First-principles data

Formula & System & Method & Remark & Surface work function in the presence of the adsorbate [eV] \\
\hline
clean (111) surface of copper & intact adsorbed W(CO)6, 1.14 nm⁻² coverage & r2SCAN on r2SCAN+rVV10 geometries & at best metastable, as a reacted form is lower & 4.77 \\
Ru(0001), with a quarter layer of O in hcp hollows (2×2) & intact adsorbed AlMe2Cl, coverage 0.99 per nm² & r2SCAN on r2SCAN+rVV10 geometries & - & 5.26 \\
clean (111) surface of iridium & reacted Br2 (split into 2 × Br (on Ir)), 0.98 nm⁻² coverage & r2SCAN on r2SCAN+rVV10 geometries & other products may be lower & 4.96 \\
clean (110) surface of tungsten & reacted SiHCl3 (split into Cl2HSi (on W) and Cl (on W)), 0.88 nm⁻² coverage & r2SCAN on r2SCAN+rVV10 geometries & other products may be lower & 5.00 \\
clean (110) surface of molybdenum & reacted BuSH (split into C4H9S (on Mo) and H (on Mo)), 0.89 nm⁻² coverage & r2SCAN on r2SCAN+rVV10 geometries & other products may be lower & 3.88 \\
bare Rh(111) & intact adsorbed SOCl2, coverage 1.01 per nm² & r2SCAN on r2SCAN+rVV10 geometries & at best metastable, as a reacted form is lower & 5.48 \\
bare (001) surface of C54-TiSi$_2$ & adsorbed atomic O, 0.64 nm⁻² coverage & r2SCAN on r2SCAN+rVV10 geometries & the thin slab distorts; the surface is metastable, as it has a lower form & 3.94 \\
distorted, bare (100) slab of cubic TaN & intact adsorbed hexafluoroacetylacetone (enol), 0.65 nm⁻² coverage & r2SCAN on r2SCAN+rVV10 geometries & the thin slab distorts; the surface is metastable, as it has a lower form & 3.86 \\